| compound | space group | case | functional | remark | result |
|---|---|---|---|---|---|
| In$_{5}$Rh$_{2}$ | C2/m | - | PET-OMat-S (machine-learned potential) | - | arithmetic mean of the Voigt and Reuss shear moduli 25.85 GPa; E$_{VRH}$ 70.37 GPa; Poisson's ratio (Voigt–Reuss–Hill average) 0.361; polycrystalline P-wave velocity 3.683 km/s; polycrystalline shear wave velocity 1.718 km/s; elastic-constant Debye temperature T$_{D}$ 208.3 K |
| Co4ZnGa3 | P4/mmm | - | HISS | - | DOS near E$_{F}$ (about ±0.2 eV) 0.168 states/eV per atom |
| AuPt | P6$_{3}$/mmc | (10-10) surface plane, film thickness 7.3 Å | r2SCAN | - | mean nearest-neighbour (NN) spacing 2.748 Å; distance between the top and bottom atomic planes of the slab 5.181 Å; shortest interatomic distance d$_{min}$ 2.716 Å |
| F$_{6}$InMo | R-3 | $\mathrm{W_{Mo}}$, 1 of 4 replaced | PBEsol | - | net spin magnetization integrated over the cell 6 Bohr magnetons; max. atomic spin moment m$_{s}$ 1.896 Bohr magnetons |
| GeSe$_{2}$ | P4$_{1}$2$_{1}$2 | - | r2SCAN | - | reciprocal of the direction-averaged inverse hole effective mass 0.674 m_e |
| AlBa$_{3}$O$_{5}$ | I4/mcm | $\mathrm{Zn_{Al}}$, 1 of 8 replaced | PET-OMAD-S (machine-learned potential) | - | substitution energy E$_{sub}$ 5.62 eV |
| GaAl4B3N8 | Cm | neutral Al vacancy (site 4 of 4), 32-atom cell, from the pure elements | r2SCAN+D4 | - | formation energy E$_{f}$ 8.78 eV |
| N$_{3}$ScZr$_{2}$ | - | (10-10) slab, slab thickness ca. 11 Å, Miller indices {211} in the underlying cubic lattice, P substitution at the outermost N positions | PBEsol | - | theoretical band-gap energy 0.00 eV |
| Fe$_{4}$Ni | R-3m | (10-11) surface plane, film thickness 6.3 Å | PBEsol | - | specific surface energy 3.07 J m⁻² |
| CoCuPt | I4mm | (100) surface plane, film thickness 10.6 Å | PBEsol | - | specific surface energy 2.32 J m⁻² |
| SSe$_{3}$Si$_{2}$ | Cm | $\mathrm{Sb_{Si}}$, 8.33% Sb-doped | r2SCAN+D3(BJ) | - | lattice parameter a 11.61 Å; b-axis lattice constant 5.841 Å; c lattice constant 5.566 Å; mean distance between the dopant and its 4 nearest neighbours 2.595 Å; relative change in volume per atom 1.756 % |
| chalcopyrite AgAlSe$_{2}$ | I-42d | - | HSE06 | - | formation energy from the elements -0.78 eV atom⁻¹ |
| CuBO2 | I-42d | (110) surface, 12.2 Å film | HSE06 | - | specific surface energy 0.40 J m⁻² |
| YInO3 | Pnma | (001) surface, 5.5 Å film | LDA | doubtful: it includes the strain energy of another functional's geometry | specific surface energy 1.53 J m⁻² |
| FeGaMn$_{2}$ | Fm-3m | - | HSE12 | - | DOS near E$_{F}$ (about ±0.2 eV) 0.380 states/eV per atom; spin polarization around the Fermi energy -32.07 %; max. atomic spin moment m$_{s}$ 3.707 Bohr magnetons |
| C$_{2}$P$_{2}$Ti$_{3}$V | P3m1 | - | SCAN+rVV10 | - | DOS near E$_{F}$ (about ±0.4 eV) 0.433 states/eV per atom |
| Mo$_{2}$O$_{9}$Zn$_{3}$ | P2$_{1}$/m | $\mathrm{H_{O}}$ (site 7 of 7), 1 of 18 replaced | HSE06 | doubtful: two programs disagree under PBEsol | max. atomic spin moment m$_{s}$ 0.462 Bohr magnetons |
| Bi$_{2}$CoIn$_{6}$ | P-62m | - | r2SCAN | - | lattice parameter a 7.938 Å; c lattice constant 4.209 Å; crystal density 8.429 g/cm3; mean nearest-neighbour (NN) spacing 2.833 Å; shortest interatomic distance d$_{min}$ 2.722 Å |
| Bi$_{3}$Se$_{4}$ | R-3m | $\mathrm{I_{Se}}$ (6-fold site), 1 of 16 replaced | r2SCAN+rVV10 | - | substitution energy E$_{sub}$ 0.90 eV |
| CuSi$_{3}$Sr | I4mm | $\mathrm{In_{Si}}$ (5-fold site), 1 of 27 replaced | r2SCAN+D3(BJ)-ATM | - | DOS near E$_{F}$ (about ±0.4 eV) 0.205 states/eV per atom |
| BiInN$_{2}$Ti$_{4}$ | P-6m2 | $\mathrm{Va_{N}}^{×}$, 32-atom supercell | r2SCAN | - | DOS near E$_{F}$ (about ±0.4 eV) 0.674 states/eV per atom |
| Zr2VCu3 | R-3m | - | MVS | - | DOS near E$_{F}$ (about ±0.4 eV) 1.013 states/eV per atom; spin polarization around the Fermi energy -3.88 %; max. atomic spin moment m$_{s}$ 1.843 Bohr magnetons |
| CdGaSbTe | R3m | $\mathrm{Al_{Ga}}$, 1 of 7 replaced | evGW0@r2SCAN | - | theoretical max. energy gap near E$_{F}$ 0.749 eV; theoretical energy gap between occupied and unoccupied states 0.749 eV |
| Cu$_{2}$LaMgSi$_{2}$ | C2/m | $\mathrm{Pt_{Cu}}$, 1 of 8 replaced | HSE06 | - | DOS near E$_{F}$ (about ±0.4 eV) 0.299 states/eV per atom |